{"compound": "Ca4IrO6", "space_group": "R-3c", "method": "r2SCAN", "saturation magnetization [T]": 0.083, "P(EF) [%]": -100}